rev-vdW-DF2 predicts that CH2OH adsorbed on Ru(10-15) precovered with 8.9 O per nm² (1.35 nm² cell) (remark: the search may have missed a lower arrangement of the layer) has a shortest interfacial C–Ru bond, adsorbate C to surface Ru of 2.13 Å, a shortest interfacial O–Ru bond, adsorbate O to surface Ru of 2.33 Å, a longest C–H bond in the adsorbed species of 1.10 Å, a C–O bond distance in the adsorbate of 1.43 Å and an O–H bond distance in the adsorbate of 0.99 Å.